Relaxed structures from a DFT study of Au on Si's site next to Sn on Si's site in Si (Fd-3m)

They can include metastable forms and reference structures, such as a clean host or a free molecule. Learned potentials proposed many of the starting structures, and made any amorphous part.

A periodic cell (AuSi254Sn, charge +1, net moment 2 μB), relaxed in r2SCAN:
256
Lattice="-10.8885 10.8885 10.8885 10.8885 -10.8885 10.8885 10.8885 10.8885 -10.8885" pbc="T T T"
Si 9.527 9.53 -9.528
Si 10.893 8.173 -8.169
Si 9.535 6.816 -6.806
Si 6.805 14.965 -6.803
Si 8.154 8.166 -5.458
Si 5.445 5.45 -5.445
Si 13.609 8.165 -5.448
Si 10.886 10.889 -5.449
Si 8.167 13.606 -5.445
Si 5.451 16.3 -5.412
Si 4.093 4.09 -4.076
Si 9.532 4.085 -4.081
Si 6.804 6.809 -4.083
Si 12.246 6.804 -4.091
Si 9.506 9.53 -4.105
Si 6.794 12.25 -4.092
Si 4.08 14.952 -4.064
Si 10.854 8.159 -2.757
Si 5.445 2.721 -2.716
Si 16.332 2.725 -2.72
Si 8.16 5.441 -2.725
Si 13.601 5.434 -2.733
Si 5.44 8.166 -2.723
Si 2.721 10.887 -2.722
Si 8.147 10.884 -2.739
Si 5.443 13.598 -2.712
Si 2.727 16.318 -2.705
Si 4.082 1.362 -1.357
Si 9.535 1.361 -1.35
Si 14.973 1.361 -1.362
Si 6.804 4.084 -1.357
Si 12.247 4.076 -1.362
Si 4.083 6.805 -1.361
Si 9.519 6.803 -1.364
Si 14.965 6.795 -1.371
Si 1.361 9.526 -1.363
Si 6.799 9.527 -1.363
Si 12.197 9.536 -1.413
Si 4.081 12.242 -1.355
Si 9.498 12.258 -1.388
Si 1.361 14.964 -1.351
Si 6.8 14.973 -1.361
Si 13.456 8.084 -0.084
Si -0.002 0.002 0
Si 5.441 -0.003 0.001
Si 10.893 -0.003 0.007
Si 16.332 0.002 0
Si 2.719 2.724 0
Si 8.155 2.709 0
Si 13.609 2.718 -0.001
Si 5.44 5.443 0
Si 10.855 5.411 -0.007
Si 16.321 5.45 0.011
Si 2.72 8.166 -0.001
Si 8.158 8.163 -0.003
Si 0.004 10.889 -0.001
Si 5.442 10.885 0.002
Si 10.848 10.883 -0.034
Si 2.724 13.606 0.005
Si 8.159 13.61 -0.001
Si 0.014 16.345 0
Si 4.084 -1.362 1.362
Si 9.528 -1.361 1.364
Si 14.972 -1.36 1.361
Si 1.361 1.36 1.36
Si 6.799 1.353 1.364
Si 12.251 1.361 1.364
Si 17.694 1.361 1.359
Si -1.357 4.079 1.359
Si 4.081 4.082 1.361
Si 9.507 4.063 1.364
Si 14.969 4.076 1.363
Si 1.361 6.804 1.359
Si 6.8 6.804 1.361
Si 12.198 6.756 1.37
Si -1.352 9.53 1.364
Si 4.082 9.526 1.36
Si 9.515 9.527 1.36
Si 1.362 12.248 1.363
Si 6.8 12.25 1.361
Si -1.339 14.992 1.364
Si 4.083 14.971 1.363
Si 1.369 17.701 1.363
Si 5.445 -2.723 2.724
Si 10.887 -2.722 2.725
Si 2.722 0 2.721
Si 8.166 -0.002 2.723
Si 13.61 -0.001 2.722
Si 19.053 0.001 2.72
Si 0.002 2.72 2.722
Si 5.438 2.717 2.72
Si 10.886 2.718 2.722
Si 16.333 2.719 2.722
Si -2.712 5.435 2.731
Si 2.722 5.445 2.721
Si 8.148 5.429 2.718
Si 13.609 5.434 2.723
Si 10.848 8.135 2.718
Si 0.005 8.165 2.723
Si 5.442 8.169 2.719
Si -2.709 10.89 2.723
Si 2.723 10.888 2.722
Si 8.159 10.888 2.721
Si 0.005 13.613 2.722
Si 5.443 13.612 2.724
Si -2.707 16.35 2.717
Si 2.724 16.334 2.722
Si 4.084 -4.084 4.083
Si 9.527 -4.085 4.086
Si 14.97 -4.08 4.084
Si 1.362 -1.358 4.082
Si 6.806 -1.363 4.083
Si 12.25 -1.362 4.082
Si 17.686 -1.359 4.075
Si -1.362 1.361 4.079
Si 4.08 1.359 4.083
Si 9.527 1.358 4.083
Si 14.969 1.361 4.081
Si 1.362 4.083 4.08
Si 6.794 4.075 4.083
Si 12.245 4.078 4.086
Si -1.353 6.804 4.086
Si 4.081 6.812 4.076
Si 9.499 6.78 4.091
Si 14.962 6.756 4.134
Si 12.189 9.417 4.142
Si -4.03 9.537 4.135
Si 1.362 9.53 4.082
Si 6.801 9.528 4.084
Si 4.084 12.249 4.082
Si 9.527 12.243 4.078
Si -1.354 12.253 4.087
Si -4.057 14.999 4.091
Si 1.365 14.972 4.082
Si 5.444 -5.442 5.447
Si 8.164 -2.722 5.447
Si 13.608 -2.722 5.446
Si 5.445 0 5.44
Si 10.891 0.001 5.442
Si 16.326 -0.002 5.439
Si 2.722 2.723 5.44
Si 8.168 2.722 5.44
Si 13.61 2.719 5.445
Si 0.005 5.442 5.444
Si 10.886 5.44 5.446
Si 5.444 5.456 5.431
Si 2.725 8.172 5.44
Si 8.159 8.165 5.444
Si 0.005 10.888 5.447
Si 5.443 10.891 5.446
Si -2.717 13.613 5.447
Si 2.722 13.609 5.442
Si 0 16.331 5.439
Si 13.614 8.136 5.483
Si -2.687 8.159 5.478
Si -5.41 10.883 5.484
Si 10.881 10.886 5.451
Si 9.527 -6.806 6.805
Si 6.801 -4.079 6.812
Si 12.247 -4.085 6.805
Si 4.08 -1.359 6.797
Si 9.532 -1.363 6.8
Si 14.969 -1.361 6.804
Si 1.356 1.364 6.799
Si 6.806 1.363 6.798
Si 12.25 1.359 6.805
Si -1.364 4.085 6.801
Si 4.08 4.103 6.784
Si 9.525 4.079 6.807
Si -4.081 6.803 6.813
Si 1.361 6.815 6.798
Si 6.801 6.806 6.806
Si 12.241 6.781 6.832
Si -6.805 9.528 6.816
Si -1.339 9.53 6.826
Si 4.083 9.529 6.805
Si 9.517 9.517 6.815
Si 1.365 12.249 6.806
Si -4.057 12.258 6.834
Si 6.806 12.252 6.805
Si 4.085 14.967 6.801
Si 5.452 2.755 8.132
Si 8.163 -5.441 8.169
Si 13.606 -5.442 8.168
Si 5.433 -2.711 8.171
Si 10.885 -2.722 8.168
Si 2.72 0.001 8.155
Si 8.178 0.009 8.155
Si -0.003 2.724 8.161
Si 10.894 2.723 8.164
Si -2.719 5.442 8.172
Si 8.169 5.45 8.163
Si 2.727 5.461 8.151
Si -5.441 8.164 8.173
Si 0.014 8.166 8.179
Si 5.444 8.17 8.166
Si 10.889 8.166 8.173
Si -8.166 10.889 8.172
Si -2.706 10.883 8.184
Si 2.724 10.889 8.167
Si 8.162 10.893 8.17
Si 0 13.606 8.165
Si 9.527 -9.525 9.526
Si 6.801 -6.798 9.531
Si 12.247 -6.805 9.526
Si 9.521 -4.079 9.531
Si 6.817 -1.355 9.516
Si 4.074 1.412 9.476
Si 9.536 1.364 9.526
Si 1.352 4.11 9.502
Si 6.808 4.091 9.525
Si -6.805 6.805 9.532
Si -1.362 6.809 9.529
Si 4.083 6.81 9.527
Si 9.527 6.807 9.531
Si -9.528 9.529 9.531
Si -4.082 9.527 9.533
Si 1.369 9.529 9.535
Si 6.804 9.527 9.528
Si 5.532 0.156 10.802
Si 8.164 -8.163 10.888
Si 10.885 -5.442 10.888
Si 8.162 -2.711 10.9
Si 2.726 2.76 10.857
Si 8.201 2.755 10.881
Si -5.445 5.444 10.892
Si 0 5.45 10.888
Si 5.447 5.45 10.885
Si -8.163 8.17 10.889
Si -2.722 8.167 10.892
Si 2.725 8.167 10.892
Si 8.166 8.17 10.888
Si 1.303 1.417 12.136
Sn 4.085 -1.356 12.249
Si -1.369 4.09 12.239
Si 4.084 4.094 12.249
Si -4.084 6.805 12.249
Si 6.806 6.81 12.249
Si 6.816 -4.093 12.255
Si 6.859 1.412 12.258
Si 1.36 6.809 12.251
Si -0.004 2.725 13.608
Si 5.478 2.76 13.605
Si -2.725 5.446 13.615
Si 2.722 5.45 13.61
Si 5.441 8.167 13.607
Si 5.529 -2.804 13.766
Au 2.533 0.188 13.799
Si 4.197 1.416 15.028
Si -4.083 4.083 14.974
Si 1.367 4.082 14.965
Si -2.72 2.722 16.332
Si 2.724 2.725 16.335
Si 0 5.441 16.332
Si 1.366 1.355 17.693
Si 0 2.721 19.052

A periodic cell (AuSi254Sn, charge +1, net moment 2 μB), relaxed in HSE06:
256
Lattice="-10.8781 10.8781 10.8781 10.8781 -10.8781 10.8781 10.8781 10.8781 -10.8781" pbc="T T T"
Si 9.518 9.521 -9.519
Si 10.882 8.165 -8.161
Si 9.525 6.809 -6.8
Si 6.8 14.949 -6.796
Si 8.145 8.158 -5.453
Si 13.596 8.158 -5.443
Si 10.875 10.878 -5.445
Si 8.16 13.593 -5.438
Si 5.448 16.281 -5.404
Si 4.087 4.086 -4.072
Si 9.522 4.081 -4.078
Si 6.795 6.802 -4.079
Si 12.233 6.797 -4.089
Si 9.496 9.522 -4.103
Si 6.788 12.238 -4.087
Si 4.076 14.936 -4.058
Si 10.841 8.15 -2.757
Si 5.438 2.719 -2.714
Si 16.317 2.723 -2.717
Si 8.151 5.435 -2.724
Si 13.586 5.431 -2.728
Si 5.434 8.159 -2.72
Si 2.719 10.877 -2.719
Si 8.14 10.873 -2.736
Si 5.439 13.585 -2.707
Si 2.724 16.303 -2.702
Si 4.077 1.361 -1.356
Si 14.959 1.36 -1.36
Si 6.796 4.08 -1.356
Si 12.234 4.071 -1.361
Si 4.078 6.8 -1.359
Si 9.509 6.795 -1.364
Si 14.95 6.791 -1.369
Si 1.36 9.517 -1.361
Si 6.793 9.518 -1.361
Si 12.184 9.525 -1.417
Si 4.077 12.231 -1.353
Si 9.489 12.247 -1.386
Si 6.795 14.958 -1.357
Si 9.525 1.36 -1.349
Si 1.36 14.951 -1.35
Si 13.437 8.077 -0.083
Si 5.435 -0.003 0.001
Si 10.882 -0.002 0.007
Si 16.316 0.001 0.001
Si 2.716 2.722 0
Si 8.145 2.706 0
Si 13.596 2.715 -0.001
Si 5.435 5.439 0
Si 10.842 5.403 -0.009
Si 16.306 5.444 0.011
Si 2.718 8.159 0
Si 8.151 8.155 -0.004
Si 0.005 10.879 -0.002
Si 5.437 10.875 0.003
Si 10.837 10.867 -0.039
Si 2.722 13.594 0.006
Si 8.152 13.597 0.001
Si 0.014 16.331 -0.001
Si 4.079 -1.36 1.361
Si 9.518 -1.36 1.362
Si 14.957 -1.359 1.36
Si 1.359 1.36 1.359
Si 6.791 1.352 1.362
Si 12.239 1.359 1.363
Si 17.677 1.36 1.358
Si -1.357 4.077 1.358
Si 4.077 4.079 1.359
Si 9.497 4.057 1.363
Si 14.955 4.071 1.362
Si 12.185 6.744 1.367
Si 1.36 6.798 1.358
Si 6.793 6.798 1.359
Si -1.351 9.52 1.362
Si 4.078 9.519 1.359
Si 9.506 9.518 1.359
Si 1.361 12.237 1.362
Si 6.794 12.239 1.361
Si -1.337 14.979 1.363
Si 4.08 14.958 1.362
Si 1.367 17.685 1.362
Si 5.439 -2.719 2.721
Si 10.876 -2.72 2.723
Si 2.719 0.001 2.718
Si 8.157 -0.002 2.72
Si 13.597 -0.001 2.72
Si 19.035 0.001 2.717
Si 0 2.719 2.72
Si 5.432 2.715 2.717
Si 10.876 2.715 2.72
Si 16.318 2.715 2.72
Si -2.711 5.431 2.73
Si 2.719 5.44 2.718
Si 8.141 5.424 2.715
Si 13.596 5.427 2.72
Si 10.837 8.122 2.71
Si 0.005 8.158 2.721
Si 5.438 8.162 2.716
Si -2.705 10.88 2.721
Si 2.721 10.879 2.72
Si 8.152 10.878 2.719
Si 0.005 13.6 2.719
Si 5.438 13.6 2.723
Si -2.704 16.334 2.715
Si 2.721 16.319 2.72
Si 4.081 -4.08 4.079
Si 9.518 -4.081 4.082
Si 14.955 -4.076 4.08
Si 1.361 -1.357 4.078
Si 6.8 -1.362 4.079
Si 12.237 -1.361 4.08
Si 17.669 -1.358 4.071
Si -1.361 1.359 4.076
Si 4.076 1.358 4.078
Si 9.518 1.357 4.079
Si 14.954 1.359 4.077
Si 1.36 4.079 4.076
Si 6.788 4.072 4.079
Si 12.234 4.073 4.082
Si 14.95 6.744 4.132
Si -1.351 6.798 4.083
Si 4.077 6.807 4.072
Si 9.49 6.773 4.089
Si 12.172 9.393 4.144
Si -4.022 9.526 4.132
Si 1.361 9.521 4.078
Si 6.794 9.52 4.08
Si -1.352 12.242 4.083
Si 4.08 12.238 4.08
Si 9.52 12.23 4.073
Si -4.054 14.985 4.088
Si 1.363 14.958 4.078
Si 5.439 -5.436 5.442
Si 16.316 -5.434 5.438
Si 8.156 -2.72 5.442
Si 13.594 -2.719 5.441
Si 5.44 0.001 5.434
Si 10.879 0 5.438
Si 16.31 -0.002 5.434
Si 2.72 2.721 5.434
Si 8.16 2.721 5.434
Si 13.598 2.715 5.441
Si 0.006 5.437 5.44
Si 10.876 5.434 5.44
Si 5.439 5.452 5.425
Si 2.722 8.165 5.435
Si 8.152 8.16 5.439
Si 0.005 10.878 5.442
Si 5.438 10.881 5.441
Si 10.873 10.876 5.443
Si -2.714 13.599 5.441
Si 2.719 13.597 5.438
Si -0.001 16.315 5.433
Si -2.682 8.15 5.475
Si 13.607 8.122 5.479
Si -5.401 10.868 5.48
Si 9.519 -6.8 6.798
Si 6.795 -4.076 6.806
Si 12.235 -4.081 6.798
Si 4.077 -1.358 6.79
Si 9.521 -1.362 6.796
Si 14.955 -1.36 6.798
Si 1.355 1.363 6.792
Si 6.8 1.363 6.79
Si 12.238 1.357 6.798
Si -1.362 4.081 6.796
Si 4.076 4.101 6.776
Si 9.516 4.076 6.8
Si -4.076 6.795 6.808
Si 1.36 6.809 6.792
Si 6.795 6.802 6.8
Si 12.228 6.774 6.826
Si -6.798 9.518 6.81
Si -1.337 9.521 6.821
Si 4.079 9.521 6.799
Si 9.509 9.51 6.808
Si -4.053 12.247 6.827
Si 1.363 12.237 6.799
Si 6.8 12.241 6.799
Si 4.081 14.955 6.796
Si 2.718 0.001 8.145
Si 8.168 0.011 8.149
Si 5.448 2.755 8.121
Si 2.724 5.456 8.144
Si 8.156 -5.437 8.16
Si 13.593 -5.437 8.161
Si 5.428 -2.708 8.163
Si 10.875 -2.72 8.161
Si -0.002 2.721 8.153
Si 10.884 2.721 8.156
Si -2.716 5.436 8.166
Si 8.162 5.446 8.155
Si -5.436 8.155 8.165
Si 0.014 8.158 8.173
Si 5.438 8.162 8.159
Si 10.878 8.16 8.164
Si -8.158 10.878 8.164
Si -2.704 10.873 8.176
Si 2.721 10.878 8.16
Si 8.154 10.883 8.162
Si -0.001 13.592 8.156
Si 9.518 -9.515 9.517
Si 6.795 -6.791 9.522
Si 12.234 -6.799 9.517
Si 9.511 -4.075 9.522
Si 6.809 -1.353 9.508
Si 4.072 1.413 9.461
Si 9.528 1.364 9.517
Si 1.35 4.107 9.493
Si 6.803 4.088 9.514
Si -6.799 6.798 9.523
Si -1.36 6.802 9.522
Si 4.079 6.804 9.518
Si 9.518 6.802 9.522
Si -9.519 9.521 9.522
Si -4.079 9.518 9.523
Si 1.368 9.521 9.526
Si 6.797 9.519 9.52
Si 5.525 0.162 10.793
Si 2.729 2.759 10.841
Si 10.876 -10.875 10.878
Si 8.156 -8.155 10.878
Si 10.875 -5.436 10.878
Si 8.154 -2.708 10.889
Si 8.196 2.755 10.869
Si -5.439 5.439 10.882
Si 0.001 5.444 10.879
Si 5.442 5.445 10.874
Si -8.156 8.163 10.879
Si -2.72 8.159 10.882
Si 2.722 8.159 10.882
Si 8.158 8.162 10.878
Si 1.297 1.42 12.11
Si 6.807 -4.087 12.244
Sn 4.086 -1.362 12.231
Si 6.857 1.413 12.245
Si -1.367 4.085 12.23
Si 4.08 4.09 12.237
Si -4.08 6.799 12.239
Si 1.359 6.802 12.24
Si 6.799 6.803 12.238
Si -0.002 2.72 13.596
Si 5.477 2.759 13.587
Si -2.722 5.441 13.602
Si 2.72 5.444 13.597
Si 5.435 8.159 13.595
Si 5.522 -2.801 13.759
Au 2.524 0.193 13.792
Si 1.367 4.076 14.95
Si 4.207 1.42 15.018
Si -4.078 4.079 14.96
Si -2.715 2.717 16.315
Si 2.722 2.721 16.318
Si 0.002 5.434 16.315
Si 1.366 1.353 17.674
Si 0.002 2.717 19.032

A periodic cell (AuSi254Sn, charge +1), relaxed in HSE06:
256
Lattice="-10.8781 10.8781 10.8781 10.8781 -10.8781 10.8781 10.8781 10.8781 -10.8781" pbc="T T T"
Si 9.528 9.526 -9.52
Si 10.888 8.168 -8.161
Si 8.165 10.879 -8.159
Si 9.533 6.819 -6.795
Si 6.8 9.526 -6.8
Si 6.806 14.935 -6.791
Si 10.875 5.439 -5.44
Si 5.438 5.46 -5.438
Si 8.153 8.165 -5.444
Si 13.597 8.153 -5.438
Si 5.451 10.878 -5.425
Si 5.452 16.26 -5.399
Si 4.083 4.103 -4.074
Si 6.8 6.81 -4.074
Si 12.236 6.797 -4.078
Si 4.083 9.523 -4.07
Si 9.509 9.523 -4.086
Si 6.818 12.233 -4.057
Si 4.08 14.92 -4.049
Si 8.152 5.437 -2.722
Si 13.587 5.414 -2.733
Si 5.443 8.165 -2.711
Si 10.853 8.155 -2.736
Si 2.72 10.876 -2.711
Si 8.186 10.875 -2.69
Si 5.448 13.576 -2.696
Si 2.724 16.272 -2.682
Si 6.792 4.077 -1.364
Si 12.23 4.056 -1.367
Si 17.677 4.076 -1.36
Si 4.081 6.804 -1.356
Si 9.514 6.792 -1.358
Si 14.952 6.764 -1.372
Si 1.358 9.52 -1.352
Si 12.203 9.528 -1.387
Si 4.078 17.674 -1.363
Si 6.809 9.518 -1.347
Si 4.081 12.225 -1.343
Si 1.358 14.931 -1.333
Si 13.437 8.033 -0.086
Si 0.006 0.004 -0.006
Si 2.718 2.723 -0.004
Si 8.135 2.698 -0.009
Si 13.595 2.705 -0.006
Si 5.438 5.44 -0.002
Si 10.838 5.382 -0.013
Si 16.308 5.424 0.009
Si 2.718 8.159 0.004
Si 8.173 8.161 0.008
Si -0.001 10.878 0.007
Si 5.445 10.873 0.011
Si 2.723 13.583 0.019
Si 0.013 16.326 0.002
Si 9.51 -1.355 1.356
Si 14.959 -1.352 1.358
Si 6.782 1.347 1.358
Si 1.365 1.359 1.356
Si 12.231 1.353 1.354
Si 17.684 1.355 1.356
Si 9.488 4.042 1.359
Si -1.351 4.067 1.356
Si 4.077 4.08 1.357
Si 14.955 4.054 1.362
Si 12.176 6.713 1.369
Si 1.358 6.795 1.357
Si 6.803 6.796 1.361
Si -1.359 9.517 1.365
Si 4.081 9.516 1.363
Si 9.539 9.515 1.383
Si 1.358 12.232 1.372
Si 6.805 12.237 1.367
Si -1.341 14.979 1.365
Si 4.082 14.958 1.362
Si 1.369 17.683 1.361
Si 5.436 -2.719 2.721
Si 10.87 -2.707 2.722
Si 16.318 -2.705 2.719
Si 2.718 -0.004 2.718
Si 8.15 -0.002 2.719
Si 13.596 0 2.721
Si 0.007 2.714 2.72
Si 5.42 2.705 2.716
Si 10.871 2.705 2.718
Si 16.323 2.705 2.722
Si -2.706 5.414 2.73
Si 2.719 5.439 2.718
Si 8.122 5.394 2.716
Si 13.595 5.405 2.722
Si 10.805 8.053 2.725
Si -0.001 8.154 2.72
Si 5.443 8.159 2.717
Si -2.719 10.881 2.717
Si 2.721 10.874 2.722
Si 8.166 10.876 2.723
Si 0.001 13.601 2.722
Si 5.444 13.601 2.722
Si 2.722 16.317 2.721
Si -2.696 16.352 2.714
Si 4.082 -4.083 4.081
Si 9.509 -4.063 4.085
Si 14.958 -4.057 4.083
Si 1.364 -1.359 4.082
Si 6.792 -1.358 4.081
Si 12.234 -1.355 4.083
Si -1.352 1.356 4.081
Si 4.068 1.354 4.081
Si 9.512 1.352 4.08
Si 14.963 1.353 4.087
Si 1.359 4.081 4.078
Si 6.772 4.053 4.081
Si 12.231 4.057 4.086
Si 9.464 6.727 4.094
Si 14.949 6.713 4.141
Si -1.361 6.797 4.082
Si 4.078 6.805 4.071
Si 12.185 9.277 4.133
Si -4.052 9.529 4.114
Si 1.357 9.519 4.075
Si 6.803 9.515 4.079
Si -1.362 12.241 4.079
Si 4.083 12.237 4.075
Si -4.046 15.013 4.087
Si 1.361 14.959 4.08
Si 5.442 -5.441 5.443
Si 10.868 -5.412 5.45
Si 8.146 -2.712 5.448
Si 13.595 -2.707 5.447
Si 0.004 -0.002 5.442
Si 5.433 0 5.44
Si 10.872 0 5.445
Si -2.708 2.707 5.449
Si 2.717 2.723 5.439
Si 8.153 2.71 5.438
Si 13.6 2.705 5.446
Si 0.001 5.439 5.442
Si 5.437 5.448 5.427
Si 10.869 5.409 5.449
Si 8.155 8.148 5.437
Si 2.722 8.168 5.429
Si 10.905 10.838 5.413
Si -0.002 10.877 5.435
Si 5.445 10.882 5.433
Si -2.729 13.601 5.43
Si 2.719 13.592 5.432
Si 13.592 8.053 5.513
Si -2.703 8.155 5.464
Si 9.521 -6.795 6.797
Si 6.792 -4.076 6.81
Si 12.233 -4.063 6.808
Si 4.075 -1.361 6.799
Si 9.511 -1.358 6.806
Si 1.36 1.363 6.801
Si 6.794 1.358 6.797
Si 12.237 1.352 6.805
Si -1.358 4.078 6.804
Si 4.074 4.101 6.781
Si 9.511 4.06 6.807
Si -4.081 6.792 6.803
Si 1.356 6.819 6.784
Si 6.794 6.799 6.799
Si -1.352 9.522 6.809
Si 4.081 9.526 6.789
Si 9.524 9.503 6.793
Si -4.121 12.245 6.762
Si 1.359 12.234 6.791
Si 6.81 12.237 6.792
Si 4.083 14.945 6.79
Si -1.365 14.956 6.797
Si 12.223 6.727 6.853
Si 5.447 2.755 8.128
Si 2.726 5.474 8.135
Si -5.447 8.161 8.145
Si 5.442 8.173 8.149
Si -2.749 10.875 8.132
Si -0.009 13.585 8.147
Si 8.156 -5.439 8.162
Si 13.59 -5.426 8.163
Si 5.423 -2.715 8.172
Si 10.869 -2.712 8.171
Si 2.722 0.003 8.158
Si 8.152 0.006 8.165
Si 0.009 2.723 8.168
Si 10.88 2.71 8.165
Si -2.717 5.437 8.166
Si 8.163 5.445 8.154
Si 10.88 8.148 8.163
Si 0.005 8.165 8.164
Si 2.72 10.879 8.152
Si 8.167 10.877 8.15
Si -5.452 13.599 8.151
Si 5.445 13.593 8.154
Si 12.235 -6.801 9.51
Si 9.507 -4.076 9.525
Si 6.788 -1.354 9.53
Si 4.076 1.415 9.473
Si 9.52 1.358 9.523
Si -4.074 4.077 9.525
Si 1.352 4.135 9.485
Si 6.803 4.095 9.515
Si -1.364 6.81 9.518
Si 4.079 6.826 9.506
Si 9.519 6.799 9.523
Si -4.092 9.518 9.509
Si 1.361 9.526 9.517
Si 6.805 9.523 9.512
Si 12.239 9.516 9.515
Si -6.806 12.237 9.513
Si -1.382 12.233 9.5
Si 4.083 12.233 9.511
Si -1.322 1.366 9.56
Si 5.487 0.144 10.831
Si 2.761 2.821 10.823
Si 8.163 -8.163 10.873
Si 10.874 -5.44 10.875
Si 8.145 -2.715 10.895
Si 0.07 0.005 10.948
Si -2.711 2.72 10.891
Si 8.19 2.755 10.87
Si -5.437 5.44 10.879
Si 0 5.46 10.879
Si 5.46 5.488 10.857
Si -8.156 8.159 10.875
Si -2.728 8.165 10.874
Si 2.72 8.173 10.877
Si 8.169 8.173 10.876
Si -5.45 10.873 10.872
Si -0.014 10.878 10.867
Si 5.444 10.879 10.874
Si 6.811 -4.113 12.243
Si 6.845 1.416 12.241
Si 1.431 1.531 12.207
Si -1.365 4.103 12.234
Si 4.099 4.155 12.218
Si -4.083 6.804 12.236
Si 1.356 6.821 12.238
Si 6.811 6.826 12.238
Si -6.802 9.516 12.236
Sn 4.058 -1.42 12.259
Si 0.002 2.758 13.616
Si 5.494 2.821 13.557
Si -2.723 5.452 13.605
Si 2.72 5.471 13.597
Si 5.525 -2.844 13.759
Au 2.477 0.091 13.841
Si 4.11 1.531 14.888
Si -1.334 1.344 14.951
Si -4.071 4.077 14.961
Si 1.354 4.127 14.963
Si 5.369 0.005 16.248
Si -2.701 2.714 16.31
Si 2.702 2.759 16.316
Si 4.056 -1.363 17.657
Si 1.366 1.344 17.652
Si 2.716 -0.002 19.03
Si 0.007 2.714 19.019
Si -1.353 1.359 20.386
